Simulation summary

At the r2SCAN+D4 level, RaAlO6I [P312] shows a calculated band-gap energy of 3.43 eV.
At the rSCAN level, Ba4SiGeTe8 [Pm] shows a calculated band-gap energy of 1.00 eV.